Calculated properties

crystal; symmetry; functional; ΔE_f [eV per atom]
PtAu2Te6; P-31m, #162; r²SCAN+rVV10; -0.18
CaSiB; P-6m2, #187; r2SCAN; -0.43
CaCuO2; Cmcm, #63; rev-vdW-DF2; -1.93
sodium lanthanum disulfide (NaLaS2); P6_3/mmc, #194; r2SCAN; -2.10